ZrRuP (zirconium ruthenium phosphide) [P31m], neutral point defect V_Zr, supercell size: 27 atoms by AM05 -> density of states within about 0.4 eV of the Fermi level 0.490 states/eV per atom
4M-yttrium fluoroselenide, point defect P_Se (site 1 of 4), 12.5% P substitution by LDA (remark: doubtful: the moment doesn't fit the electron count, so bands are partly filled on this k-mesh) -> net spin moment of the cell 0.600 μB, largest spin moment on one atom 0.418 μB
MoGe₂ (molybdenum digermanide) [P6₂22], (0001) surface plane, 9.0 Å slab by r2SCAN -> mean distance to the nearest neighbour 2.529 Å, distance between the film's outermost nuclei 6.975 Å, shortest distance between two atoms 2.479 Å
Ni₃Fe [P6₃/mmc], (0001) surface plane, 6.0 Å slab by HSE06 (remark: doubtful: the run may have ended in a false, metastable or unconverged electronic or spin state) -> density of states within about 0.2 eV of the Fermi level 0.155 states/eV per atom, spin polarisation near the Fermi level -5.69 %
KBr₃ (potassium tribromide) [P-1] by SevenNet-l3i5 (machine-learned potential) -> volume 42.4 Å³ per atom
Ga2AlP3 [P3m1], neutral Al vacancy (site 1 of 2), 36-atom cell by PBEsol -> mean outward shift of the defect site's first shell of neighbours -0.207 Å, largest shift of a host atom 0.209 Å
lapieite (CuNiSbS₃) by PBEsol -> volume 17.8 Å³ per atom
LaYO₂ [R-3m], (10-10) surface plane, 11.0 Å slab by HSE12s (remark: doubtful) -> work function 2.55 eV
Ti₄Mo₃ [R-3m] by r2SCAN -> energy of formation -0.05 eV per atom
TiRhCu [Cmcm] by PBEsol -> volume 13.9 Å³ per atom
TiPtSi₂ [Pmn2₁], (010) surface plane, 16.7 Å slab by PBEsol -> work function 4.00 eV
Y₂PdGa [Fm-3m], neutral point defect Pd_Ga, supercell size: 32 atoms by HSE06 -> density of states within about 0.4 eV of the Fermi level 0.463 states/eV per atom
Sc4S3 [Cmmm], Br substituting for S (site 1 of 2), 1 in 12 by HISS -> density of states within about 0.4 eV of the Fermi level 0.435 states/eV per atom
Sr₂Pt₄PdGa₃ [P-4m2], neutral point defect V_Pt (site 3 of 3), supercell size: 30 atoms by WC -> density of states within about 0.4 eV of the Fermi level 0.446 states/eV per atom
SrZn₂F₆ [P-31m], neutral point defect V_F, relative to the pure elements, supercell of 27 atoms by SevenNet-l3i5 (machine-learned potential) -> defect formation energy 5.15 eV
Be₃ZnO₄ [I-42m] by HSE06 -> calculated band gap 6.37 eV
AlNi₆Cu [P4/mmm] by PBEsol -> density of states within about 0.4 eV of the Fermi level 1.199 states/eV per atom, spin polarisation near the Fermi level -32.11 %, largest spin moment on one atom 0.471 μB
Sc₄TiIr₅ [P4/mmm], (110) surface plane, 6.5 Å slab by LDA (remark: doubtful: it includes the strain energy of another functional's geometry) -> surface energy 2.46 J/m²
TaPt₂ [I4/mmm], (001) surface plane, 16.8 Å slab by PET-MAD-S 1.6 (machine-learned potential) -> surface energy 2.34 J/m²
GeSi₅ [Pmn2₁], point defect Ga_Ge, site fraction 1/4 by HSE06 -> calculated widest gap near the Fermi level 0.617 eV, calculated gap between filled and empty levels 0.000 eV
Mg₄La₂RhAg [Amm2], point defect Y_La (13-fold site), site fraction 1/8 by HSE06 -> density of states within about 0.4 eV of the Fermi level 0.480 states/eV per atom
FrLiHgSe₂ [I-4m2], point defect S_Se, site fraction 1/10 by HSE06 -> calculated widest gap near the Fermi level 1.641 eV, calculated gap between filled and empty levels 1.641 eV
LaAu₄Ag₂ [I4/mmm], point defect Pb_Ag, 25% Pb substitution by rev-vdW-DF2 -> density of states within about 0.4 eV of the Fermi level 0.418 states/eV per atom
LaPd7 [Fm-3m], neutral La vacancy, 32-atom cell, Pd-rich by PET-OMat-S (machine-learned potential) -> defect formation energy 1.25 eV